Simulation summary

crystal & case & functional & remark & result \\
\hline
V_O with added H near the a-SiO$_2$/a-InGaZnO$_4$ interface & 5.6 Å into the amorphous SiO2 from interface 2 & r²SCAN & one site in one model; the passivant doesn't stay bonded at the defect; the same calculation in HSE06 missed its lab check & trap energy E$_T$ − E$_V$ for the +3/+1 transition, with respect to the a-InGaZnO$_4$ valence band 0.89 eV \\
N replacing O near the interface of an amorphous Al$_2$O$_3$ layer on amorphous InGaZnO$_4$ & 2.7 Å into the amorphous Al2O3 from interface 1 & HISS & one site in one model; includes a wider rearrangement of the stack; an unsure charge correction; its depth differs with its charge; the same calculation in HSE06 missed its lab check & trap energy E$_T$ − E$_V$ for the +5/+4 transition, with respect to the a-InGaZnO$_4$ valence band 2.01 eV; trap energy E$_T$ − E$_V$ for the +4/-1 transition, with respect to the a-InGaZnO$_4$ valence band 2.44 eV \\